{"compound": "Co₆Fe₃Al₂In", "space_group": "Immm", "system": "-0.75% strain applied along the [100] axis", "method": "r2SCAN", "calculated electronic band gap [eV]": 0.0}
{"compound": "ilmenite CdSnO3", "space_group": "R-3", "method": "DD-RSH-CAM", "calculated electronic band gap [eV]": 4.0, "measured": "band gap 3.07 eV (ilmenite)"}